According to SCAN, LiS3SeTeY3 [#174] has a heat of formation of -1.7 eV/atom.
At the hybrid DFT (HSE06) level, Ca3GeS [#74] shows a calculated band gap of 1.1 eV.
At the DFT-LDA level, Cu2OSe [P-4m2] shows an electronic DOS in a window of about ±0.4 eV centered on the Fermi energy of 0.414 states/eV per atom.
At the DFT (r2SCAN) level, Sc-site Cd in zinc-blende scandium nitride (1 in 16) shows a lattice constant a of 4.884 Å, a ⟨d⟩ from the doped site to its 4 NNs of 2.266 Å and a relative variation of the volume per atom of 0.769 %.